{"compound": "AlP (F-43m) with Si on 1.56% of the Al sites (3.8×10²⁰ cm⁻³)", "system": "periodic array of neutral dopants, at the undoped r2SCAN lattice, no spin-orbit coupling", "method": "LAK on r²SCAN geometries", "remark": "the same calculation in HSE06 missed its lab check", "theoretical band gap change of the undoped host at the same electron concentration in a jellium background [eV]": -0.001, "optical mass m_opt with the donors replaced by host atoms and jellium at the same free-electron count [m₀]": 0.419, "bare plasma frequency ω_p of the dopant-free host with equally many electrons in jellium [eV]": 1.12}